Simulation summary

Task: estimate the PBE result for Sb_{Mo} in ordered Mo0.5W0.5S2 [No. 187] (sublattice concentration 1/4) (remark: doubtful).
Answer: total magnetic moment per cell 0.000 Bohr magnetons and largest local magnetic moment (spin contribution) 0.000 Bohr magnetons

Q: What does r2SCAN give for neutral H_{i} in ordered NaCl0.8Br0.2 [No. 166] (periodic cell with 30 atoms)?
A: The total magnetic moment per cell is 1 Bohr magnetons and the largest local magnetic moment (spin contribution) is 0.337 Bohr magnetons.

Q: What does SCAN give for Bi_{Ge} in ordered Ge0.5Si0.5O2 [No. 65] (sublattice concentration 1/4) (remark: doubtful)?
A: The total magnetic moment per cell is 0.500 Bohr magnetons and the largest local magnetic moment (spin contribution) is 0.145 Bohr magnetons.

Task: estimate the PBEsol result for In_{Cd} in ordered Cd0.5Mg0.5Te [No. 156] (11.1% In-doped) (remark: doubtful).
Answer: total magnetic moment per cell 0.500 Bohr magnetons and largest local magnetic moment (spin contribution) 0.126 Bohr magnetons

Q: What does PBE give for Bi_{Hf} in hafnon (hafnium(IV) silicate) (sublattice concentration 1/6) (remark: doubtful)?
A: The total magnetic moment per cell is 0.098 Bohr magnetons and the largest local magnetic moment (spin contribution) is 0.024 Bohr magnetons.

Q: What does PBEsol give for Al_{Ni} in BaNiS2 [No. 129] (25% Al-doped) (remark: doubtful)?
A: The total magnetic moment per cell is 1.077 Bohr magnetons and the largest local magnetic moment (spin contribution) is 0.250 Bohr magnetons.

Q: What does r2SCAN give for Al_{Ge} in Si2GeO6 [No. 5] (sublattice concentration 1/4)?
A: The total magnetic moment per cell is 1 Bohr magnetons and the largest local magnetic moment (spin contribution) is 0.214 Bohr magnetons.

Task: estimate the PBEsol result for neutral V_{P} (next to 2 B) in B3AlP4 [No. 115] (periodic cell with 32 atoms) (remark: doubtful).
Answer: total magnetic moment per cell 0.999 Bohr magnetons

Task: estimate the RPBE result for Mo_{V} in KVH3 [No. 221] (sublattice concentration 1/8).
Answer: total magnetic moment per cell 1 Bohr magnetons and largest local magnetic moment (spin contribution) 2.596 Bohr magnetons

Q: What does PBEsol give for neutral V_{Sn} in Ba2ZrSnO6 [No. 225] (periodic cell with 40 atoms) (remark: doubtful: the moment doesn't fit the electron count, so bands are partly filled on this k-mesh)?
A: The total magnetic moment per cell is 3.333 Bohr magnetons and the largest local magnetic moment (spin contribution) is 0.432 Bohr magnetons.

Q: What does PBEsol give for W_{Ta} (site 2 of 2) in NaLiTa2O6 [No. 146] (sublattice concentration 1/8) (remark: doubtful)?
A: The total magnetic moment per cell is 0.331 Bohr magnetons and the largest local magnetic moment (spin contribution) is 0.160 Bohr magnetons.

Q: What does PBE give for Cd_{Al} in wurtzite aluminium nitride (sublattice concentration 1/18)?
A: The total magnetic moment per cell is 1 Bohr magnetons and the largest local magnetic moment (spin contribution) is 0.193 Bohr magnetons.